First-principles data

compound	symmetry	system	method	remark	net magnetic moment [μB per atom]	experimental value
NiPt	R-3m	-	GGA-PBEsol	-	0.5	NiPt (disordered, Fm-3m): saturation moment per atom = 0.25 μB (disordered, vibrating sample magnetometer)
Ni4Zn	R-3m	-	GGA-PBE	doubtful	0.3	-
calcite-type manganese carbonate	-	+1% uniaxial deformation along [112̄0]	GGA-PBE	-	0.0	-
cubic MoLiRb₂F₆	Fm3̄m, cubic	using the Cs₂LiMoF₆ cell parameters	GGA-PBE	-	0.3	-